crystal  symmetry  system  functional  shortest Cl–B bond length, q = +3 [Å]  off-center displacement of Cl (charge state +3) [Å]  shortest Cl–B bond length, q = +2 [Å]  off-center displacement of Cl (charge state +2) [Å]  shortest Cl–B bond length, q = +1 [Å]  off-center displacement of Cl (charge state +1) [Å]
B$_4$C  Cm  chlorine replacing carbon, on the 2a site with 4 B neighbours at a mean 1.56 Å  DD-RSH-CAM  1.77  0.10  1.82  0.23  1.83  0.24